Simulation summary

tetragonal Na4Li2MnCl8 (I4/mmm) / PBE (remark: doubtful: the cell and its end members may not have kept one structure) / E_mix (ref. Na6MnCl8 and Li6MnCl8, both Fm-3m) 22.00 meV/atom